Calculated properties

At the harmonic transition-state theory on r²SCAN+rVV10//rev-vdW-DF2 level, the elementary step MoI$_4$* → MoI$_3$* + I* on the Si termination of tetragonal MoSi$_2$(112) at 8.1 nm⁻² Cl precoverage (1.24 nm² cell) (remark: the same calculation in rev-vdW-DF2 missed its lab check on clean surfaces' barriers; the layer has a lower arrangement that the search missed; the surface itself rearranges; the layer rearranges into a higher form than its reference, and a lower one may exist; may include a further rebuilding of the surface; no saddle, and the path may rise further; may be too fast, as any rise to the separated fragments isn't counted) shows a log10 of the reaction probability per collision from the gas (300 °C, if the layer doesn't block it) of -16.9. According to hybrid DFT (HSE06), a nearest-neighbor $\mathrm{F_{O}}$–$\mathrm{Ca_{Y}}$ pair in bixbyite O$_3$Y$_2$ (charge +1, spin 1/2, on the Y site with 6 O at a mean 2.28 Å, about C1 symmetry, nucleus: O with 3 Y at 2.31 to 2.55 Å and 1 Ca at 2.48 Å, with the most spin) has an isotropic ¹⁷O hyperfine coupling a of -36.3 MHz, an axial ¹⁷O hyperfine coupling b (A∥ = a + 2b) of -116 MHz, a quadrupole coupling eQVzz/h of ¹⁷O of -14.9 MHz, a field-gradient asymmetry η of 0.05, a net spin on the atom (in its Voronoi cell) of 0.796 electrons and a net s spin on the atom (in its PAW sphere) of 0.010 electrons. At the r²SCAN ΔSCF on r²SCAN+rVV10 geometries level, a Cl atom (in Cl3HMoO; bonded to Mo) of the adsorbed product of the step O-MoCl4* + H2O → O-MoCl3(OH)* + HCl (earlier: MoCl5 binds at O-H and loses Cl as HCl) on OH-terminated m-HfO$_2$($\bar{1}$11) (terminal OH: 2.3 nm⁻², bridging OH: 2.3 nm⁻²) (coverage 0.76 per nm²) (remark: not checked against measurements; the product may have lower forms) shows a core-level Cl 2p3/2 binding-energy shift (relative to Cl bonded to H in gaseous HCl) of -3.72 eV, an initial-state part of the Cl 2p3/2 shift (relative to Cl bonded to H in gaseous HCl) of -0.94 eV and a final-state (screening) part of the Cl 2p3/2 shift (relative to Cl bonded to H in gaseous HCl) of -2.78 eV. According to r²SCAN molecular dynamics, one impact of a neutral 35 eV Ar atom on reconstructed F-terminated a-Al$_2$O$_3$ surface (incident along the normal, aimed at a point 0.1 Å from the highest atom, which is F, on a line that passes 0.07 Å from F 1.3 Å above the top and 0.98 Å from Al at the top, slab at 0 K) (remark: not checked against measurements; one trajectory, not a mean; a learned potential made the glass) has a number of the slab's bonds left broken (between the atoms that remain, after relaxing) of 2 and a number of new bonds in the slab (between the atoms that remain, after relaxing) of 3.